Simulation summary

Task: estimate the DFT (PBEsol) result for B2 CuPd (Pm-3m) (+2% biaxial strain in the (001) plane, other dimensions held).
Answer: mean magnitude of the group velocity on the Fermi surface 3.625 10⁵ m/s, strain energy 11.14 meV/atom and mean in-plane stress (negative in compression) 6.771 GPa

Q: What does CHGNet 0.3.0+D3(BJ) (machine-learned potential) give for W3MoS3Se5 (P3m1) (-3.6% biaxial strain in the (0001) plane, other dimensions held)?
A: The strain energy is 34.62 meV/atom and the mean in-plane stress (negative in compression) is -8.119 GPa.

Q: What does PET-OMAD-S (machine-learned potential) give for tantalum heminitride (I41/amd)?
A: The ΔH_f is -0.98 eV atom⁻¹.
Experiment gives Ta2N (hexagonal L'3, P63/mmc) a formation enthalpy of -64.7 kcal/mol (298 K).

Q: What does HSE06@PBE give for Ga2AlInO6 (R3) (-3% biaxial strain in the (0001) plane, other dimensions held)?
A: The calculated E_gap is 4.61 eV.

Q: What does DFT-LDA give for SnSi3Ge4 (Amm2) (remark: without LO-TO splitting)?
A: The highest-frequency Γ mode without LO–TO splitting is 402 cm⁻¹.

Q: What does DFT (PBEsol) give for RuGe (Pm-3m) (on the lattice of RuSi)?
A: The ⟨d_NN⟩ is 2.519 angstrom and the average distance from the Ge site to its 8 nearest neighbors is 2.519 angstrom.

Q: What does rev-vdW-DF2 give for LiBiNF (P3m1)?
A: The volumetric mass density is 6.305 g/cm^3, the ⟨d_NN⟩ is 2.085 angstrom, the lattice parameter a is 3.383 angstrom, the unit-cell edge length c is 6.613 angstrom and the average first-shell bond length around the Li site is 2.003 angstrom.

Task: estimate the DFT (PBE) result for B2 ruthenium monosilicide (-1% uniaxial strain along [110]) (remark: doubtful).
Answer: near-Fermi-level density of states (DOS, window half-width ≈ 0.2 eV) 0.136 states/eV per atom

Q: What does DFT (PBE) give for MgCdZnTe3 (P3m1) (+0.5% biaxial strain in the (0001) plane) (remark: doubtful)?
A: The static ε_r is 11.0.

Q: What does MEAM (force field) give for iron platinum (Imm2) (+3.6% shear strain between [100] and [010])?
A: The strain energy is 5.063 meV/atom and the stress in shear is 3.370 GPa.

Q: What does MACE-MPA-0 (machine-learned potential) give for B20 cobalt monosilicide (at 4 GPa)?
A: The atomic volume is 10.6 Å3/atom.

Q: What does DFT (r2SCAN) give for Sn2Si4C5Ge (Pm) (+2.4% uniaxial strain along [100])?
A: The longest center-to-vertex distance in the Sn coordination polyhedron is 2.421 angstrom and the mean lateral strain ε_lat is -0.629 %.

Q: What does DFT-LDA give for LaPbAlZrO6 (F-43m)?
A: The ΔH_f is -3.16 eV atom⁻¹.

Task: estimate the DFT (PBEsol) result for GeSi2O6 (C222) (+2% biaxial strain in the (010) plane).
Answer: longest center-to-vertex distance in the Si coordination polyhedron 1.627 angstrom and lattice strain perpendicular to the (010) planes -2.495 %

Q: What does DFT (PBEsol) give for B4AlNAs4 (R3m) (on the lattice of B4AlNP4) (remark: without LO-TO splitting)?
A: The highest-frequency Γ mode without LO–TO splitting is 996 cm⁻¹.

Q: What does DFT (PBE) give for CdZn3O4 (Amm2)?
A: The G_VRH is 31.33 GPa, the modulus of elasticity (Hill average) is 86.21 GPa, the Hill-averaged Poisson ratio is 0.376, the aggregate compressional wave velocity V_P is 5.242 km/s and the S-wave velocity of the polycrystalline material is 2.337 km/s.

Task: estimate the DFT (PBEsol) result for ZrTiN2 (P4/mmm) (+0.75% biaxial strain in the (100) plane).
Answer: near-Fermi-level density of states (DOS, window half-width ≈ 0.2 eV) 0.411 states/eV per atom, mean magnitude of the group velocity on the Fermi surface 7.381 10⁵ m/s, strain energy 2.103 meV/atom and mean in-plane stress (negative in compression) 4.091 GPa

Q: What does HSEsol give for BiSbO4 (Pnna) (at 5 GPa)?
A: The calculated E_gap is 4.30 eV.

Task: estimate the GLLB-SC result for SnGeBi4S8 (C2/m).
Answer: conduction-band effective mass 0.26 mₑ

Task: estimate the DFT (PBE) result for Mn4CoC2P (I4/mcm).
Answer: ΔH_f -0.04 eV atom⁻¹

Task: estimate the DFT (r2SCAN) result for Ca2MnSn2O7 (P-421m).
Answer: largest local magnetic moment (spin contribution) 4.450 Bohr magnetons

Task: estimate the HSE06@PBE result for MgSnO2 (Imma).
Answer: calculated E_gap 2.43 eV

Q: What does rev-vdW-DF2 give for In2TeSe (P63mc)?
A: The lowest optical-branch frequency at the BZ center (negative for an imaginary mode) is 18.57 cm⁻¹.

Task: estimate the DFT (PBEsol) result for TiGeSi (F222) (+3% uniaxial strain along [001], other dimensions held).
Answer: near-Fermi-level density of states (DOS, window half-width ≈ 0.2 eV) 0.407 states/eV per atom